{"formula": "Ga4Se3S", "sg": "P63mc", "case": "-2.4% uniaxial strain along [1-100]", "xc": "r2SCAN+D3(BJ)", "remark": "doubtful", "lattice constant c [Å]": 31.96}
{"formula": "orthorhombic scandium(III) chloride (ScCl₃)", "sg": "Pmmn", "case": "lattice fixed to that of YCl₃", "xc": "vdW-DF", "computed smallest direct gap [eV]": 2.699}